Compound & Space group & Case & Theory & Remark & Result \\
\hline
copper indium telluride & I-42d & Sb on the Cu site, substitution level 1/8 & hybrid DFT (HSE06) & doubtful & net spin magnetization integrated over the cell 0.000 μB \\
Pb3SnO6 & R-3 & In substituting for Pb (site 1 of 2), 16.7% In & rev-vdW-DF2 & - & net spin magnetization integrated over the cell 0.931 μB; largest local magnetic moment (spin contribution) 0.092 μB \\
NaCs2AsBr6 & Fm-3m & neutral Cu in an interstitial position, 30-atom host supercell & BEEF-vdW & - & net spin magnetization integrated over the cell 0.999 μB; largest local magnetic moment (spin contribution) 0.249 μB \\
chalcopyrite copper aluminum sulfide & - & Ge on the S site, substitution level 1/16 & DFT (PBEsol) & doubtful & net spin magnetization integrated over the cell 0.222 μB; largest local magnetic moment (spin contribution) 0.043 μB \\
Rh2MnSc & Fm-3m & Au on the Rh site, substitution level 1/16 & DFT (r2SCAN) & doubtful & net spin magnetization integrated over the cell 37.12 μB \\
Sc2VO5 & I-4 & In substituting for V (4-fold site), 1 in 5 & r2SCAN+rVV10 & - & net spin magnetization integrated over the cell 3 μB; largest local magnetic moment (spin contribution) 0.627 μB \\
TlOsCl6 & R-3m & neutral Cl antisite on the Os site, 32-atom host supercell & DFT (r2SCAN) & - & net spin magnetization integrated over the cell 3 μB; largest local magnetic moment (spin contribution) 1.761 μB \\
In5AgS4Se4 & P-42m & N on the Se site, substitution level 1/8 & DFT-LDA & doubtful: the moment doesn't fit the electron count, so bands are partly filled on this k-mesh & net spin magnetization integrated over the cell 0.888 μB; largest local magnetic moment (spin contribution) 0.534 μB \\
RhKSe2 & R3m & Mn on the Rh site, doped with 14.3% manganese & BEEF-vdW & - & net spin magnetization integrated over the cell 4 μB; largest local magnetic moment (spin contribution) 3.864 μB \\
Hf3Sr2BaO9 & P4/mmm & Y on the Hf site (site 1 of 2), substitution level 1/6 & optPBE-vdW & doubtful & net spin magnetization integrated over the cell 0.323 μB; largest local magnetic moment (spin contribution) 0.029 μB \\
wadsleyite (magnesium orthosilicate) & Imma & Nb on the Si site, substitution level 1/4 & DFT (PBEsol) & - & net spin magnetization integrated over the cell 0.999 μB \\
KSbP2O8 & R-3 & N on the O site (4-fold site), substitution level 1/32 & DFT (PBEsol) & - & net spin magnetization integrated over the cell 1 μB; largest local magnetic moment (spin contribution) 0.529 μB \\
WZn2MgO6 & R3 & neutral vacant W site, 40-atom host supercell & DFT (r2SCAN) & - & net spin magnetization integrated over the cell 6 μB; largest local magnetic moment (spin contribution) 0.800 μB \\
HPbSeBr & C2/m & neutral interstitial H, 24-atom host supercell & mBEEF & - & net spin magnetization integrated over the cell 1 μB; largest local magnetic moment (spin contribution) 0.284 μB \\
In2Ge2O7 & Fd-3m & Re substituting for Ge, 1 in 8 & OFR2 & doubtful: the moment doesn't fit the electron count, so bands are partly filled on this k-mesh & net spin magnetization integrated over the cell 2.889 μB; largest local magnetic moment (spin contribution) 2.250 μB \\
AlCdAgTe3 & Cm & Co on the Al site, substitution level 1/6 & HSE06+SOC & doubtful & net spin magnetization integrated over the cell 2.042 μB \\
antifluorite lithium sulphide & Fm-3m & neutral H in an interstitial position, 48-atom host supercell & DFT-LDA & - & net spin magnetization integrated over the cell 1 μB; largest local magnetic moment (spin contribution) 0.173 μB \\
alpha-nickel molybdate & - & Cd on the Ni site (site 1 of 2), substitution level 1/4 & HLE17 & - & net spin magnetization integrated over the cell 5.992 μB; largest local magnetic moment (spin contribution) 1.617 μB \\
SnCdO2 & P1 & neutral vacant Sn site (site 1 of 3), 24-atom host supercell & DFT-LDA & - & net spin magnetization integrated over the cell 0.001 μB; largest local magnetic moment (spin contribution) 0.000 μB \\
Ir2CoNi & I4/mmm & Zn substituting for Ni, 1 in 8 & r2SCAN+rVV10 & doubtful & net spin magnetization integrated over the cell 32.02 μB \\
LiNbO2 & P63/mmc & Ru substituting for Li, 1 in 8 & r2SCAN+D3(BJ) & - & net spin magnetization integrated over the cell 1 μB; largest local magnetic moment (spin contribution) 0.667 μB \\
Hg2RbF5 & Immm & neutral vacant Rb site, 32-atom host supercell & BEEF-vdW & - & net spin magnetization integrated over the cell 1.011 μB; largest local magnetic moment (spin contribution) 0.108 μB \\
EuKSiS4 & P21/m & Ga on the Si site, substitution level 1/4 & DFT (PBEsol) & doubtful & net spin magnetization integrated over the cell 26.48 μB \\
BiTlAg2Cl6 & R3 & neutral vacant Ag site (site 1 of 2), 30-atom host supercell & DFT-LDA & doubtful & net spin magnetization integrated over the cell 0.479 μB; largest local magnetic moment (spin contribution) 0.092 μB \\
Mo3W & Fm-3m & Fe on the Mo site (next to 4 Mo and 4 W), doped with 16.7% iron & DFT (PBEsol) & doubtful: the moment doesn't fit the electron count, so bands are partly filled on this k-mesh & net spin magnetization integrated over the cell 1.796 μB; largest local magnetic moment (spin contribution) 1.877 μB \\
Sn2GaFe3 & P6/mmm & neutral Ga antisite on the Fe site, 36-atom host supercell & DFT (r2SCAN) & doubtful & net spin magnetization integrated over the cell 3.066 μB \\
Y3ScO6 & Cmc21 & neutral Sc vacancy, 40-atom cell & DFT (r2SCAN) & - & net spin magnetization integrated over the cell 3 μB; largest local magnetic moment (spin contribution) 0.766 μB \\
Cd2Zn2S3Se & R3m & Sb substituting for Cd (site 1 of 2), 1 in 8 & TM & - & net spin magnetization integrated over the cell 0.926 μB; largest local magnetic moment (spin contribution) 0.218 μB \\
TaCr3Ag2S8 & P2/m & neutral vacant S site (next to 2 Ag and 3 Cr), 28-atom host supercell & DFT (r2SCAN) & not the ground state & net spin magnetization integrated over the cell 18 μB; largest local magnetic moment (spin contribution) 2.903 μB \\
SrSiO3 & Pm-3m & neutral F interstitial, 40-atom cell & SOGGA & - & net spin magnetization integrated over the cell 1 μB; largest local magnetic moment (spin contribution) 0.405 μB \\
Mg4RbSb3 & R-3m & neutral interstitial Rb, 32-atom host supercell & hybrid DFT (HSE06) & doubtful & net spin magnetization integrated over the cell 0.000 μB; largest local magnetic moment (spin contribution) 0.000 μB \\
Ti3Sr4O10 & I4/mmm & Zr on the Sr site (9-fold site), doped with 12.5% zirconium & DFT (PBEsol) & doubtful: the moment doesn't fit the electron count, so bands are partly filled on this k-mesh & net spin magnetization integrated over the cell 0.825 μB; largest local magnetic moment (spin contribution) 0.153 μB \\